DFT results

[r²SCAN] SnC3Si20 (P3m1) (remark: doubtful: it includes the strain energy of another functional's geometry): energy of mixing from SnSi5 and CSi5 in the P3m1 structure = -3.503 meV/atom